DFT results

Q: What does HSE06 give for Sb incorporated on the N sublattice in wurtzite AlN (charge -1, spin 1/2, about Cs symmetry, nucleus: N with 4 Al at 1.84 to 1.90 Å, 3.22 Å from the atom with the most spin)?
A: The isotropic hyperfine parameter A_iso of ¹⁴N is 31.9 MHz, the ¹⁴N dipolar HFCC A_dip (A∥ = A_iso + 2A_dip) is 2.07 MHz, the ¹⁴N quadrupole coupling constant e²qQ/h is -0.32 MHz, the nuclear quadrupole coupling asymmetry η is 0.34, the atomic spin population (Voronoi partitioning) is 0.059 electrons and the l = 0 projected spin population in the atom's PAW sphere is 0.010 electrons.